Calculated properties

compound & symmetry & case & method & result \\
\hline
rhombohedral Na2Pt3Sb & R-3m, no. 166 & - & r2SCAN meta-GGA & cell volume per atom 18.9 A^3/atom \\
tetragonal ordered GaSb0.75As0.25 & I-42m, no. 121 & - & r2SCAN+rVV10 & formation energy -0.25 eV/atom \\
NaGeSbO5 & C2/c & - & HSE06 hybrid DFT & formation energy -1.68 eV/atom \\
yavapaiite-type BaGe(PO4)2(11-2) & - & - & r2SCAN meta-GGA & surface energy γ 0.69 J m-2 \\
tetragonal Ca2Pd3AuSi4(112) & P-4m2, no. 115 & - & r2SCAN meta-GGA & work function Φ 4.20 eV \\
monoclinic LiMgAg3(10-3) & P21/m, no. 11 & - & r2SCAN meta-GGA & surface energy γ 0.92 J m-2 \\
Gd3SnO & Pm-3m & (110) surface & r2SCAN+rVV10 & surface energy γ 1.20 J m-2 \\
BaGaGe & P63/mmc & (10-14) surface & r2SCAN meta-GGA & r2SCAN E_ads(NH3, molecular) -0.65 eV \\